Calculated properties

RPBE predicts that Mg at the Σ19 (331)[1-10] symmetric tilt grain boundary in fcc Cu (one solute atom per 1.11 nm²) (remark: only its sign in r2SCAN was checked against measurements) has a Rice-Wang strengthening energy per solute atom (positive = strengthening, negative = embrittling), solute in its most stable site on either fracture surface of -0.14 eV.